Calculated properties

crystal  symmetry  theory  remark  result  experiment
monoclinic Ba2Bi2O5(10-1)/cubic lead selenide (111) heterostructure  -  r2SCAN+rVV10 with HSE06 band edges  -  barrier height for holes going from Ba2Bi2O5 to PbSe -2.09 eV; barrier height for electrons going from PbSe to Ba2Bi2O5 0.332 eV  -
CaI2 on Cu2WS4  -  r2SCAN+rVV10 with HSE06 band edges  -  barrier height for electrons going from Cu2WS4 to CaI2 1.42 eV  -
nickel(001) deposited on orthorhombic perovskite-type strontium hafnate (001)  -  r2SCAN+rVV10  -  metal–substrate distance 1.47 Å  -
fcc gold(110) on a rhombohedral KTbS2(10-14) substrate  -  r2SCAN+rVV10 with HSE06 band edges  this method failed a lab check: a barrier's change between two metals on one substrate; 4f levels left out  E_c − E_F at the interface 1.06 eV; E_F − E_v at the interface 2.08 eV  -
I4/mmm In(110) on R-3m KErTe2(11-20), fit 4  -  r2SCAN+rVV10 with HSE06 band edges  this method failed a lab check: a barrier's change between two metals on one substrate; 4f levels left out  E_c − E_F at the interface 0.741 eV; E_F − E_v at the interface 0.906 eV  -
orthorhombic titanium monosilicide (110)/fcc copper(100)  -  r2SCAN+rVV10  -  work of interfacial separation 3.03 J/m^2; shortest distance across the interface 2.31 Å; contact potential V_c -0.424 eV  -
Bi(0001) on CaWO4(112) (scheelite structure)  -  r2SCAN+rVV10  this method failed a lab check: a work of adhesion's change between two substrates  work of separation (WoS) 0.330 J/m^2; W_ad (capped at 2γ_metal) 0.326 J/m^2  -
C2/m Hf2Te(001) on P42/ncm AuI(001)  -  r2SCAN+rVV10 with HSE06 band edges  this method failed a lab check: a barrier's change between two metals on one substrate  E_c − E_F at the interface 1.48 eV; E_F − E_v at the interface 0.620 eV  -
WGe2 on Cd2SeTe(001)  -  r2SCAN with HSE06 band edges  this method failed a lab check: a barrier's change between two contacts on one III–V crystal; this method failed a lab check: a barrier's change between two nitrides or other such compounds on Si or Ge  E_c − E_F at the interface -0.112 eV; E_F − E_v at the interface 1.21 eV  -
Fm-3m MgS(100) on Pm-3m SrTiO3(100)  -  r2SCAN+rVV10 with HSE06 band edges  -  barrier height for holes going from MgS to SrTiO3 1.62 eV; barrier height for electrons going from SrTiO3 to MgS 2.12 eV  -
scandium–aluminum arsenide (110) interface  -  r2SCAN with HSE06 band edges  this method failed a lab check: a barrier's change between two contacts on one III–V crystal; this method failed a lab check: a barrier's change between two nitrides or other such compounds on Si or Ge  E_c − E_F at the interface 0.555 eV; E_F − E_v at the interface 1.44 eV  -
bcc sodium(110)/hexagonal praseodymium bromide (10-10)  -  r2SCAN+rVV10  -  shortest distance across the interface 2.85 Å; interfacial dipole -0.734 eV  -
hexagonal cadmium sulfide (10-10)/cubic calcium oxide (100)  -  r2SCAN+rVV10  -  work of interfacial separation 0.651 J/m^2; shortest distance across the interface 2.26 Å; interfacial dipole 1.93 eV  -
AlB2-type ThNi2(10-10)/tetragonal germanium dioxide (100)  -  r2SCAN+rVV10  -  shortest distance across the interface 1.88 Å; interfacial dipole -1.46 eV  -
gold–cadmium selenide (0001) interface  -  r2SCAN with HSE06 band edges  this method failed a lab check: a barrier's change between two contacts on one III–V crystal; this method failed a lab check: a barrier's change between two nitrides or other such compounds on Si or Ge  E_c − E_F at the interface 0.569 eV; E_F − E_v at the interface 0.846 eV  Au on CdSe: Schottky barrier for electrons 0.49 eV (300 K)
sodium–InGaAs2(110) interface  -  r2SCAN with HSE06 band edges  this method failed a lab check: a barrier's change between two contacts on one III–V crystal; this method failed a lab check: a barrier's change between two nitrides or other such compounds on Si or Ge  E_c − E_F at the interface -0.350 eV; E_F − E_v at the interface 0.868 eV  -
trigonal ZnRaO2  P3_121  r²SCAN  -  calculated bandgap energy 2.37 eV  -
cubic ScPt3(100) on a cubic cobalt aluminate (100) substrate  -  r2SCAN+rVV10 with HSE06 band edges  this method failed a lab check: a barrier's change between two metals on one substrate  E_c − E_F at the interface 3.05 eV; E_F − E_v at the interface 2.04 eV  -
monoclinic cesium fluorosulfonate (CsSO3F)  P2_1/c  r2SCAN+rVV10  -  modulus of rigidity 10 GPa; E 26 GPa  -
cadmium selenide/CdSe1−xTex (x = 0.3125), pseudomorphic on CdSe0.6875Te0.3125(001)  -  HSE06 with spin–orbit coupling  -  barrier height for electrons going from CdSe to CdSe0.6875Te0.3125 0.136 eV; barrier height for holes going from CdSe to CdSe0.6875Te0.3125 -0.288 eV; calculated band gap of CdSe 1.30 eV; calculated band gap of CdSe0.6875Te0.3125 1.14 eV  -
cubic Sn3Ni8Mn5  Pm-3m  r²SCAN  -  largest site-resolved magnetic moment 3.96 Bohr magnetons; magnetization 1.26 T; modulus of the electron spin polarization P(E_F) 43 %; energy by which FM order is favored over the best competing order 40 meV per magnetic atom  -
cubic vanadium nitride (100)/fcc gold(100)  -  r2SCAN+rVV10  -  work of interfacial separation 1.50 J/m^2; shortest distance across the interface 2.77 Å; contact potential V_c -1.37 eV  -
body-centered tetragonal indium(110)/rhombohedral PdCoO2(0001), lattice match 2  -  r2SCAN+rVV10  -  work of interfacial separation 3.68 J/m^2; shortest distance across the interface 2.57 Å; contact potential V_c -0.336 eV  -
I4/mcm Ni2B(110) on Pnma MoO3(100)  -  r2SCAN+rVV10  -  shortest distance across the interface 1.90 Å; interfacial dipole -1.81 eV  -
cubic trivanadium silicide (100)/cubic V3Sb(100)  -  r2SCAN+rVV10  -  work of interfacial separation 5.77 J/m^2; shortest distance across the interface 2.29 Å; contact potential V_c 0.724 eV  -
tetragonal bismuth oxychloride (001)/orthorhombic SrNb6O16(010) heterostructure  -  r2SCAN+rVV10 with HSE06 band edges  -  barrier height for holes going from BiOCl to SrNb6O16 -0.782 eV; barrier height for electrons going from SrNb6O16 to BiOCl -0.561 eV  -
Immm Sr2PdO3(001) on Fd-3m Ge(111)  -  r2SCAN+rVV10  -  work of interfacial separation 1.03 J/m^2; shortest distance across the interface 1.86 Å; interfacial dipole -2.49 eV  -
I4/mmm Sm2O2Te(101) on Fd-3m Si(110), fit 4  -  r2SCAN+rVV10 with HSE06 band edges  4f levels left out  barrier height for holes going from Sm2O2Te to Si 0.433 eV; barrier height for electrons going from Si to Sm2O2Te 1.34 eV  -
tetragonal barium trisulfide (001)/cubic rubidium bromide (100)  -  r2SCAN+rVV10  -  work of interfacial separation 0.175 J/m^2; shortest distance across the interface 3.41 Å; interfacial dipole 0.160 eV  -
Im-3m Mo(110) on Cmc21 Si2N2O(110)  -  r2SCAN+rVV10 with HSE06 band edges  this method failed a lab check: a barrier's change between two metals on one substrate  E_c − E_F at the interface 3.62 eV; E_F − E_v at the interface 3.03 eV  -
Ir3Si on amorphous hafnium oxide  -  r²SCAN  a learned potential made the glass  work function of the metal surface exposed by separating the interface 4.99 eV; ideal work of separation with unrelaxed surfaces 1.86 J/m^2  -
hexagonal Yb3Si5(10-11)/fcc copper(110), lattice match 2  -  r2SCAN+rVV10  -  work of interfacial separation 2.58 J/m^2; shortest distance across the interface 2.26 Å; contact potential V_c -1.49 eV  -